amorphous InGaZnO4 of low density (4.75 g/cm³), Zn atom (bonded to 4 O; 2.69 Å from the defect) at an O vacancy holding one H (charge -1; as H on metal; the missing O was bonded to 2 In and 1 Ga; nearest metals Ga at 1.8 Å, In at 2.2 Å, Zn at 2.7 Å, Ga at 3.0 Å and In at 3.2 Å) by LAK on r2SCAN geometries (remark: such values missed their lab check; a learned potential made the glass; it may ionize in a larger cell; metals trap two of the electrons, and in HSE06 such forms are almost never as stable as charge +1) => ⁶⁷Zn NQCC (C_Q) -18.1 MHz